Computed values

| Crystal | Symmetry | System | Theory | Remark | Result |
|---|---|---|---|---|---|
| Ga4Cr2O9 | C2/m | temperature: 300 | Boltzmann equation in PET-OMat, on a structure that the potential relaxed and DFT didn't | - | relative coherence contribution to the lattice thermal conductivity at 300 K (BTE, machine-learned potential) 4.62 %; fraction of the scattering of heat-carrying phonons arising from four-phonon (4ph) processes at 300 K in a Boltzmann transport calculation with a machine learning interatomic potential (MLIP) 4.1 %; κ-weighted median phonon MFP (MLIP, BTE, 300 K) 110.9 nm; a-axis lattice thermal conductivity at 300 K (BTE, machine-learned potential) 13.89 W/(m K); MLIP-based phonon thermal conductivity in the b direction at 300 K from Boltzmann transport theory 18.93 W/(m K); c-axis κ_lat at 300 K from Boltzmann transport with a machine-learned force field 16.37 W/(m K) |
| NaHf₃N₄ | Pm3̄m | - | DFT (r2SCAN) | - | bulk modulus B 247 GPa |
| BaAuZn | P63/mmc | - | r2SCAN, from the Fermi surface | - | average plasma frequency 4.83 eV |
| HfMn₂Ga₅ | I4/mmm | - | DFT (r2SCAN) | - | formation energy from the elements -0.32 eV atom⁻¹ |
| Ti₃Mn | Immm | - | Meep, on r2SCAN+rVV10 | - | wire-grid extinction ratio (ER) at λ = 365 nm 37.5 dB; TM transmittance of the wire-grid polarizer at 365 nm 66 % |
| Sr2SeS | R-3m | - | r2SCAN+rVV10, harmonic | - | r2SCAN frequency of the lowest optical mode at Γ (negative values denote imaginary frequencies) 106 cm-1; highest zone-centre mode frequency from r²SCAN, neglecting LO–TO splitting 216 cm-1; softest cell-doubling zone-boundary phonon in r2SCAN (imaginary frequencies given as negative) 65 cm-1; largest-magnitude imaginary frequency in the r2SCAN phonon spectrum (shown as negative, 0 if none) 0 cm-1; highest lattice vibrational frequency from the r2SCAN meta-GGA 269 cm-1; mean vibrational frequency from the r²SCAN functional 141 cm-1 |
| BeAl2SiN4 | I-42m | - | DFT (r2SCAN) | - | formation energy from the elements -1.47 eV atom⁻¹ |
| Cu₅VO₆(AsO₄) | P2₁/c | - | r2SCAN+U | - | bulk modulus B 57 GPa |
| Rb₂Mn₃Te₄ | Ibam | transition: Néel | HSE06 fit to orders | - | Néel temperature in the mean-field approximation from a fit to HSE06 energies of magnetic configurations 567 K; Curie–Weiss temperature ΘCW from a spin-model fit to HSE06 energies of magnetic orders -840 K; spin-wave bandwidth (HSE06, total-energy mapping) 66 meV; spin-wave velocity vsw from exchange constants fitted to magnetic orders in HSE06 16.2 km/s |
| Ag2CdSiS4 | I-42m | - | hybrid DFT (HSE06) | - | total magnetic moment per atom 0.00 μB per atom |
| CoPdAs₄ | P2/m | - | DFT (r2SCAN) | - | density 7.55 g/cm^3; energy above the convex hull of competing phases 17 meV atom⁻¹; energy of cohesion 3.67 eV atom⁻¹; DOS(EF) 0.21 per eV per atom |
| Li2BaTe2 | P-3m1 | - | r2SCAN+rVV10 | - | computed Kane energy at the minimum direct band gap 1.50 eV |
| Mg₂OSe | Pmmn | - | DFT (r2SCAN) | - | V/N 15.1 Å³ per atom |
| Y2Zr2N3 | C2/m | (101) surface | DFT (r2SCAN) | - | work function 2.34 eV |
| zinc-blende GeSi | F-43m | (211) surface | r2SCAN+rVV10 | may be polar | surface energy 1.55 J/m² |
| PaAs₂ | P4/nmm | - | linear response in r2SCAN | - | electron-phonon coupling constant λ 0.31 |